DFT results

α-quartz silicon dioxide, H_i–C_O, charge -1, C1 symmetry, atom: the defect's H, with 1 C as neighbours | r2SCAN | on-site force constant (stiffest axis, with all other atoms held): 35.0 eV/Å² | on-site force constant (middle axis, with all other atoms held): 3.15 eV/Å² | on-site force constant (softest axis, with all other atoms held): 0.64 eV/Å² | harmonic zero-point energy with H less that with D: 77 meV
monoclinic hafnium dioxide in P21/c, No. 14, H_i–Si_Hf, charge +1, C1 symmetry, atom: the defect's H, with 1 O and 1 Hf as neighbours | r2SCAN | on-site force constant (stiffest axis, with all other atoms held): 37.4 eV/Å² | on-site force constant (middle axis, with all other atoms held): 4.23 eV/Å² | on-site force constant (softest axis, with all other atoms held): 2.33 eV/Å² | harmonic zero-point energy with H less that with D: 89 meV
4H-carborundum, O_i–B_C, 4H polytype, charge -1, Cs symmetry, atom: the defect's O, with 1 B and 2 Si as neighbours | r2SCAN | on-site force constant (stiffest axis, with all other atoms held): 67.1 eV/Å² | on-site force constant (middle axis, with all other atoms held): 16.4 eV/Å² | on-site force constant (softest axis, with all other atoms held): 2.60 eV/Å²